DFT results

| Crystal | Space group | System | lab value | Functional | Remark | Surface energy [J m-2] |
|---|---|---|---|---|---|---|
| yttrium vanadium oxide YVO4 | #141 | (110) surface plane, slab thickness = 10.1 Å | - | PET-MAD-S 1.6 (machine-learned potential) | - | 0.92 |
| ordered AlP0.8As0.2(100) surface | #82 | slab thickness = 8.8 Å | - | PBE | - | 1.42 |
| lithium palladium oxide Li2PdO2 | #71 | (010) surface plane, slab thickness = 3.8 Å | - | PBEsol | - | 0.69 |
| α-Ti(0001) surface | #194 | slab thickness = 15.8 Å | Ti (P63/mmc): mean surface energy = 1.7 J/m² | MEAM (force field) | - | 2.14 |
| Ga3As2Bi(100) surface | #119 | slab thickness = 8.5 Å | - | MACE-MPA-0 (machine-learned potential) | - | 0.41 |
| Mo-Pt compound MoPt | #51 | (100) surface plane, slab thickness = 11.3 Å | - | PET-MAD-S 1.6 (machine-learned potential) | - | 2.52 |
| HfTiGe2Si2 | C2 | (100) surface, 8.7 Å film | - | PW91 | doubtful: it includes the strain energy of another functional's geometry | 1.45 |
| ordered Sn0.5Si0.5O2(100) surface | #113 | slab thickness = 9.1 Å | - | PET-OMAD-S (machine-learned potential) | - | 1.08 |